DFT results

formula  case  theory  remark  reverse activation barrier from the separately adsorbed products [eV]
decomposition of surface-bound BF2 to surface-bound BF and F on Mo(321) with 23.4 coadsorbed B atoms per nm²  simulation cell of 1.11 nm² in the surface plane  rev-vdW-DF2  this method missed its lab check on clean surfaces' barriers; the surface itself rearranges; the layer rearranges into a lower form than its reference; the layer has a lower arrangement that the search missed; the barrier may be too high, as the path starts above the reactants' lowest state  0.99
*HCOOH → *CHOH + *O on CO*-precovered Ru(0001), 5.9 CO* nm⁻²  simulation cell of 1.02 nm² in the surface plane  RPBE//rev-vdW-DF2  an adsorbed state may be short-lived  1.15